formula & system & theory & remark & result \\
\hline
formation of [Cu(C$_{5}$H$_{8}$NO$_{2}$)(H$_{2}$O)] and 3 H$_{2}$O from [Cu(H$_{2}$O)$_{4}$]⁺ and C$_{5}$H$_{8}$NO$_{2}$⁻ in aqueous solution & ligand, in any protonation state: L-prolinate & ωB97M-V/SMD//B3LYP-D4 with no outer waters & this method missed its lab check; the method's mean absolute error on like measurements is 8.1 log units & log10 of the binding constant at 25 °C 10.9; standard Gibbs energy of reaction at 25 °C -62.0 kJ/mol \\
gaseous Ni(CO)4 & name: tetracarbonylnickel & binary-encounter-Bethe (BEB) theory on Hartree-Fock orbitals with an ωB97M-V threshold & not checked against measurements; its ionization threshold is unsure; Hartree-Fock's electronic state may differ from DFT's & total electron-impact ionization cross section at 70 eV 12.6 Å²; total electron-impact ionization cross section at 100 eV 13.3 Å²; total electron-impact ionization cross section at 200 eV 12.2 Å²; total electron-impact ionization cross section at 500 eV 8.15 Å²; total electron-impact ionization cross section at 1000 eV 5.24 Å² \\
SiH2 adsorbed on hydroxylated monoclinic HfO2(-111), with 2.3 terminal OH and 2.3 bridging OH per nm² & coverage 0.76 per nm², intact & ωB97M-V//r2SCAN+rVV10 & not checked against measurements & adsorption energy (negative if bound) -2.44 eV \\
wurtzite AlN with Sc on 25% of the cation sites & (0001) film at 0% biaxial strain, one quasi-random Al36Sc12N48 cell & DFT (PBEsol) & not checked against measurements & lattice constant a 3.226 Å; lattice constant c 4.989 Å \\
gaseous HfH2Cl2 & name: dichlorodihydridohafnium & ωB97M-V//ωB97X-D3(BJ) & - & change in the cation's energy on relaxing from the neutral's geometry (the cation is rearranged) -2.14 eV; change in the anion's energy on relaxing from the neutral's geometry -0.18 eV \\
dissociative ionization of gaseous WO by electron impact to give W + O⁺ + 2 e⁻ & - & B2GP-PLYP-D3(BJ)//ωB97X-D3(BJ) & not checked against measurements; includes a large, rough spin-orbit shift; a ground state's spin is unsure & thermochemical threshold energy at 0 K 21.28 eV \\
α-cristobalite SiO2(101) with 2.4 OSiMe3 and 2.4 OH per nm² & reaction O-H* + SiMe3(NMe2) → O-SiMe3* + HNMe2 (first ligand exchange), 1.63 nm² supercell & r2SCAN+rVV10 & this method missed its lab check on barriers & activation barrier (from the adsorbed state) 0.55 eV; transition-state energy (relative to the separated reactants) 0.04 eV; reverse barrier (from the adsorbed products) 1.12 eV; overall barrier (largest rise from any state to a later one, desorption included) 0.55 eV \\
amorphous oxide with a metal composition of In:Ga:Zn = 1:1:2 & In atom (bonded to 5 O at 2.04 to 2.20 Å) (the higher in coupling of 2 such), melt-quench model no. 5, without defects & HSE06 on r2SCAN geometries & such values missed their lab check, which had only other elements; a learned potential made the glass & quadrupole coupling C_Q of ¹¹⁵In 241 MHz \\
tetragonal (P42/nmc) Hf0.5Zr0.5O2 with Ge on 6.25% of the cation sites & clamped to the polar phase's (111) plane at +1% biaxial strain, in its own lowest orientation, one quasi-random Hf15Zr15Ge2O64 cell & r2SCAN+rVV10 & not checked against measurements; the tetragonal cell is distorted, and is tetragonal only on average & mean optical permittivity 4.84 \\
bare Mo(110) & reaction C5H7O2* + H2O → Hacac + OH* at a full inhibitor layer of acetylacetone (enol) (bound by Hacac → C5H7O2* + ½ H2; 3.3 per nm²), 1.54 nm² cell, gas at 10 Pa & transition-state theory on optB88-vdW//r2SCAN+rVV10 & r2SCAN+rVV10 missed its lab check on layers' densities and losses; a higher saddle may lie on the way; includes a rearrangement of the surface; the reference surface relaxed to a lower form; with estimated vibrations & Arrhenius activation energy of the reaction from the adsorbed state (250 °C) 0.66 eV; log10 of the rate constant of the reaction from the adsorbed state in s⁻¹ (250 °C) 7.0 \\
TiBr$_{3}$* on γ-TiAl(110) with Al termination & - & rev-vdW-DF2 & this method missed its lab check & adsorption energy (negative if bound) -2.85 eV; formation energy (against Ti(s), HBr(g) and H2(g)) -5.57 eV \\
surface reaction W(CH$_{2}$)(CH$_{3}$)_ads → W(CH$_{3}$)_ads + CH$_{2}$_ads over W(110) & - & r2SCAN+rVV10//rev-vdW-DF2 & the same calculation in rev-vdW-DF2 missed its lab check & activation barrier from the adsorbed reactant 0.58 eV \\
stack of MoSe2, MoSe2 and WSe2 (bottom to top) in AbA BcB CbC stacking & sites labeled bottom to top, uppercase for anions and lowercase for cations, strained to the same lattice parameter & r2SCAN+rVV10 & not checked against measurements & valence band maximum relative to the vacuum above (at Γ) -5.223 eV; share of the valence band maximum on layer 1 from the bottom 12 %; share of the valence band maximum on layer 2 from the bottom 54 %; share of the valence band maximum on layer 3 from the bottom 34 %; conduction band minimum relative to the vacuum above (at 0.56 of the way from Γ to K) -4.020 eV; share of the conduction band minimum on layer 1 from the bottom 44 % \\
organosilicate glass (SiCOH) with 25% of its bridges as Si-CH$_{2}$-Si (Si$_{32}$C$_{16}$O$_{48}$H$_{32}$ model) & one NH3 molecule, at the bottleneck of one simulation cell, centered 1.92 Å from the nearest atom of the unperturbed glass, shortest guest–host contact H···H 1.93 Å & PBE0-D3(BJ) on r2SCAN+rVV10 geometries & not checked against measurements; the glass is a bond-switching model; a lower path may be missing; the top is approximate, as no saddle converged & barrier to permeation (highest point of the easiest path through the glass, relative to the free gas) 0.59 eV; barrier to diffusion (highest point of the easiest path through the glass, relative to the lowest site) 1.09 eV \\
clean Ru(0001) surface & reaction HfCp(NMe2)3 → C11H22HfN3* + H* (by C-H scission; HfCp(NMe2)3 = (cyclopentadienyl)tris(dimethylamido)hafnium) at a full inhibitor layer of hexanethiol (bound by HexSH → C6H13S* + ½ H2; 5.7 per nm²), less one molecule per cell,, surface cell area 1.57 nm² & optB88-vdW//r2SCAN+rVV10 & not checked against measurements; from a constrained structure, not a true saddle & transition-state energy (relative to the separated reactants) 4.11 eV; activation barrier (from the adsorbed state) 5.10 eV; shift of the transition-state energy by the inhibitor (inhibited less uninhibited surface, each at its best site) 6.28 eV \\
anatase TiO$_{2}$ co-doped with 1 Bi and 1 Ta on Ti sites per 8 formula units & lowest-energy config. found, stress σ = 0 & r2SCAN+rVV10 & this method missed its lab check; these methods wrongly put other TiO2 phases below rutile & energy relative to the rutile phase -27.8 meV per formula unit \\